We ran RPBE at r²SCAN's lattice on Si_B-Mg_B in cubic boron nitride (BN) (F-43m, #216) (charge 0, C1 but nearly Cs symmetry) and found that its average distance between the defect Si atom and 4 neighboring N atoms is 1.678 angstrom.